Calculated properties

crystal & symmetry & theory & G-modulus [GPa] & Young's modulus [GPa] \\
\hline
Ca3 Pb2 Pd2 & Pbcm & r2SCAN & 22 & 59 \\
Ag1 S1 Sb1 & Pnma & r2SCAN & 12 & 33 \\
Li2ZnGeO4 & Pc & r2SCAN & 45 & 117 \\
Ba2 Ge1 N1 & P21/c & r2SCAN & 12 & 31 \\
Bi1 Hf1 & Cmcm & r2SCAN & 54 & 136 \\
N2 O1 Zr2 & C2/m & r2SCAN & 93 & 245 \\
CaPbSe2 & P4/mmm & r²SCAN+rVV10 & 31 & 79 \\
Al4 C6 Hf3 & R-3m & PBEsol & 142 & 345 \\
C16 Pt1 Si15 & I-42m & r2SCAN & 162 & 391 \\
Hf24 Li1 Si15 & Imm2 & r2SCAN & 104 & 252 \\
Hg2ZnTe3 & Imm2 & r²SCAN+rVV10 & 16 & 44 \\
I3 Ir2 La4 & P-3m1 & r²SCAN+rVV10 & 17 & 43 \\